crystal; space group; system; method; remark; result
ordered Sn0.25Ge0.75O2; P2; -2% [001] uniaxial strain; PET-OMat-S (machine-learned potential); -; cell volume per atom 10 Å3/atom
HfSnSeS3; -; freestanding sheet, uniaxially strained in-plane by +0.8%, normal to a shortest lattice vector; hybrid DFT (HSE06); -; calculated Eg (direct) 1.012 eV
InGaAl6N8; Pm; -2.4% [010] uniaxial strain; DFT (PBEsol); -; calculated bandgap energy 2.3 eV
YSc4In2N7; R3m; -; AM05; doubtful: it includes the strain energy of another functional's geometry; formation energy per atom -1.5 eV/atom